Crystal	Symmetry	Case	Method	Remark	Result	measured
tetragonal ordered ZnS₀.₅Se₀.₅	I4̄2d	biaxial ε_∥ = +1%, (110) plane	MACE-MPA-0 (machine-learned potential)	without LO-TO splitting	highest zone-center phonon frequency 279 cm⁻¹	-
tetragonal YRuIrSi₂ (yttrium ruthenium iridium silicide)	I4̄m2	-	r2SCAN	-	resistivity from phonons at 300 K (in the basal plane) 15.03 μΩ cm; resistivity from phonons at 300 K (along c) 7.095 μΩ cm; electron-phonon coupling constant λ 0.234; electrons' mean free path at 300 K 13.42 nm	-
tetragonal intermetallic Nb₂PtNi	P4/mmm	-	optB88-vdW	-	volume 15.5 Å³ per atom	-
LaAgSSe	R-3m	-	r2SCAN	without LO-TO splitting	highest zone-center phonon frequency 267 cm⁻¹	-
Sb2S2Se	R-3m	at 3 GPa	r²SCAN+D3(BJ)	-	lowest optical phonon at the zone centre (negative if imaginary) 61.48 cm⁻¹	-
orthorhombic La₄Pt₄Bi₃Sb (lanthanum platinum bismuth antimonide)	Imm2	-	r²SCAN+SOC	doubtful: it includes the strain energy of another functional's geometry	formation energy -1.08 eV per atom	-
tetragonal intermetallic PdCu₂Ag	P4/mmm	in the PdCu₂In lattice	LDA	doubtful	density of states within about 0.2 eV of the Fermi level 0.316 states/eV per atom	-
cubic intermetallic SrCaPtZn	F4̄3m	-	PBEsol	-	elastic Debye temperature 197.4 K	-
HfZrInAl	P4mm	-	PET-OMat-S (machine-learned potential)	-	shear modulus (Hill average) 52.62 GPa; Young's modulus (Hill average) 133.6 GPa; elastic constant C11 173.0 GPa; elastic constant C12 61.19 GPa; elastic constant C13 60.67 GPa; elastic constant C33 158.8 GPa	-
tetragonal PdO	P42/mmc	-	PET-OMAD-S (machine-learned potential)	-	bulk modulus 167 GPa	-
tetragonal Li₂Cu₂TiS₄ (lithium copper titanium sulfide)	I4̄2m	-	BLYP	-	formation energy -1.13 eV per atom	-
CdSe	P3221	on the lattice of HgSe	vdW-DF3-opt1	-	density of states within about 0.4 eV of the Fermi level 0.082 states/eV per atom; highest zone-centre vibration of the computed cell 196.0 cm⁻¹	-
trigonal Mg₃Zn₃Se₅Te	P3m1	-	PBEsol	-	mean electron effective mass 0.13 electron masses	-
monoclinic RbTaSI₄	C2	in the RbTaSBr₄ lattice	DD-r²SCANH	-	calculated smallest direct gap 1.909 eV	-
rhombohedral Cd₃InAlS₆ (cadmium indium aluminum sulfide)	R3m	-	r²SCAN+D3(BJ)	-	calculated band gap 0.00 eV	-
V6PtNi	Pm-3	-	vdW-DF-cx	-	calculated band gap 0.00 eV	-
rhombohedral GeAs₂Te₄	R3̄m	ε_[11̄00] = -1.2%, uniaxial	LDA	-	energy relative to the unstrained cell 0.952 meV/atom; uniaxial stress, positive in tension -0.960 GPa	-
tetragonal AlPS₄	I4̄	-	PBEsol	-	bulk modulus 24 GPa	-
rhombohedral InGeTe₂	R3̄m	ε_[11̄00] = +1%, uniaxial	LDA	-	volume 27.1 Å³ per atom	-
KTlGeCl6	F-43m	-	r²SCAN+rVV10	-	mean electron effective mass 0.45 electron masses	-
rhombohedral TiVMo₂O₆ (titanium vanadium molybdenum oxide)	R3	biaxial ε_∥ = +3.6%, (0001) plane	PET-OMat-S (machine-learned potential)	-	energy relative to the unstrained cell 22.68 meV/atom; mean in-plane stress, positive in tension 8.425 GPa	-
monoclinic ordered PbSi₀.₅Ge₁.₅	Cm	in the Sn₂SiGe₃ lattice	HSE12s	-	density of states within about 0.2 eV of the Fermi level 0.022 states/eV per atom	-
orthorhombic NbZr₂TiN₂ (niobium zirconium titanium nitride)	Amm2	-	LDA	doubtful: it includes the strain energy of another functional's geometry	formation energy -1.61 eV per atom	-
trigonal ordered In₀.₅Al₀.₅P₀.₅As₀.₅	P3m1	ε_[11̄00] = -4.5%, uniaxial	r2SCAN	-	lattice constant a 3.967 Å; lattice constant c 6.751 Å; density 4.336 g/cm³; mean distance to the nearest neighbour 2.417 Å; shortest distance from Al to its first shell of neighbours 2.362 Å; longest distance from Al to its first shell of neighbours 2.476 Å	-
orthorhombic RbH₂I	Pmmn	in the CsH₂I lattice	r²SCAN+D3(BJ)	without LO-TO splitting	highest zone-center phonon frequency 4339 cm⁻¹	-
MnRu2Sn	R-3m	on the lattice of MnRu2Ga	PBEsol	-	net magnetic moment 0.00 μB per atom	-
LiYTe2	R-3m	-	PBEsol	-	elastic constant C13 21.36 GPa; elastic constant C33 57.44 GPa; elastic constant C44 19.89 GPa; Poisson's ratio (Hill average) 0.247; longitudinal speed of sound in a polycrystal 3.547 km/s; transverse speed of sound in a polycrystal 2.055 km/s	-
orthorhombic ordered Ba₀.₇₅Sr₀.₂₅O	Cmmm	-	r2SCAN	-	formation energy -2.84 eV per atom	-
Nb2O5	P-1	on the lattice of V2O5	rVV10	-	highest zone-centre vibration of the computed cell 977.2 cm⁻¹	-
cubic intermetallic SrNbOsGa	F4̄3m	-	PBEsol	doubtful: the cell is unstable against strain in DFT	elastic constant C11 193.2 GPa; elastic constant C12 110.4 GPa; elastic constant C44 -12.76 GPa	-
trigonal BaTa₂O₆ (barium tantalum oxide)	P3̄1m	+3% (112̄0) biaxial strain, out-of-plane dimension fixed	HISS	-	calculated smallest direct gap 6.720 eV	unstrained BaTa2O6 (tetragonal, P4/mbm): band gap = 3.8 eV
tetragonal SrAg₂GaGe (strontium silver gallium germanide)	I4mm	-	r2SCAN	-	calculated band gap 0.00 eV	-